DFT results

DFT (PBE) predicts that a neutral Se-on-Te antisite (next to 1 Bi and 2 In) in a sheet of Bi2InSbTe3Se3 (20-atom cell, from the pure elements) has a defect formation enthalpy ΔHf of -0.29 eV.

DFT (PBEsol) predicts that the neutral Ga vacancy (site 5 of 5) in As5 Ga5 In1 P1 [P3m1, no. 156] (36-atom supercell, referenced to the pure elements) (remark: doubtful) has a defect formation enthalpy ΔHf of 1.97 eV.

MACE-MPA-0+D3(BJ) (machine-learned potential) predicts that the neutral O vacancy (next to 2 Ga and 2 In) in Ga1 In1 O3 [R32, no. 155] (40-atom supercell, referenced to the pure elements) has a defect formation enthalpy ΔHf of 4.04 eV.

PBE+D3(BJ) gives a neutral H interstitial in MgPb3I8 [P2/m] (24-atom cell, from the pure elements) a defect formation enthalpy ΔHf of 2.01 eV.

MACE-MPA-0 (machine-learned potential) gives a neutral Ge vacancy in RuGeS [Pmn21] (24-atom cell, from the pure elements) a defect formation enthalpy ΔHf of 1.95 eV.

r2SCAN+rVV10 predicts that a neutral Se-on-W antisite in WMoSSe3 [P3m1] (24-atom cell, from the pure elements) (remark: doubtful: it includes the strain energy of another functional's geometry) has a defect formation enthalpy ΔHf of 5.74 eV.

rev-vdW-DF2 gives neutral interstitial H in Ag1 Al1 [P3m1, no. 156] (supercell size: 32 atoms, chemical potential limit: Ag-rich) (remark: doubtful: it includes the strain energy of another functional's geometry) a defect formation enthalpy ΔHf of 0.91 eV.

PET-OMat-S+D3(BJ) (machine-learned potential) gives the neutral La vacancy in La1 N4 Y3 [Cmmm, no. 65] (32-atom supercell, referenced to the pure elements) a defect formation enthalpy ΔHf of 7.51 eV.

DFT-LDA gives a neutral Zn vacancy (site 1 of 3) in 9R-ZnS [R3m] (24-atom cell, S-rich) a defect formation enthalpy ΔHf of 2.14 eV.

r2SCAN+D3(BJ) gives the neutral Cd vacancy in D019 Mg3Cd (supercell size: 24 atoms, chemical potential limit: Cd-rich) (remark: doubtful: it includes the strain energy of another functional's geometry) a defect formation enthalpy ΔHf of 1.47 eV.

DFT (PBEsol) predicts that the neutral Zr self-interstitial in Hf1 O8 Zr3 [I-42m, no. 121] (24-atom supercell, referenced to the pure elements) (remark: doubtful: it includes the strain energy of another functional's geometry) has a defect formation enthalpy ΔHf of 1.86 eV.

PBEsol+D3(BJ) gives neutral interstitial H in Bi2 Sb2 Se3 Te3 [Cm, no. 8] (30-atom supercell, referenced to the pure elements) (remark: doubtful: it includes the strain energy of another functional's geometry) a defect formation enthalpy ΔHf of 0.98 eV.

MACE-MPA-0 (machine-learned potential) gives the neutral Sn vacancy in Pb1 Si6 Sn1 [R3m, no. 160] (32-atom supercell, referenced to the pure elements) a defect formation enthalpy ΔHf of 0.48 eV.

DFT (PBEsol) predicts that a neutral C interstitial in Sr2TiNbO6 [P4/mmm] (30-atom cell, from the pure elements) has a defect formation enthalpy ΔHf of 4.34 eV.

DFT-LDA gives a neutral Zr interstitial in Hf3ZrO8 [Pmm2] (24-atom cell, from the pure elements) (remark: doubtful: it includes the strain energy of another functional's geometry) a defect formation enthalpy ΔHf of 1.68 eV.

DFT (PBEsol) gives a neutral Zn antisite on the Mg site in Mg1 O2 Zn1 [P-6m2, no. 187] (32-atom supercell, referenced to the pure elements) a defect formation enthalpy ΔHf of 2.67 eV.